First-principles data

optB86b-vdW on r2SCAN geometries run on Al3Sc in Pm-3m, dissolved Au, rich limits set by the pure elements or spontaneous vacancies, ignoring other compounds (remark: the same calculation in r2SCAN missed its lab check) finished: equilibrium activation energy Q for diffusion via Al vacancies in the Al-rich limit, measured from its lowest-energy site = 2.61 eV, activation energy for Al-vacancy-mediated diffusion at equilibrium under Sc-rich conditions, referenced to the most stable site = 1.97 eV
optB86b-vdW on r2SCAN geometries run on CuAl2 in I4/mcm, dissolved Au, rich limits set by the pure elements or spontaneous vacancies, ignoring other compounds (remark: the same calculation in r2SCAN missed its lab check; this route is in doubt) finished: activation energy for Al-vacancy-mediated diffusion at equilibrium under Cu-rich conditions, referenced to the most stable site = 1.39 eV, equilibrium activation energy Q for diffusion via Al vacancies in the Al-rich limit, measured from its lowest-energy site = 2.34 eV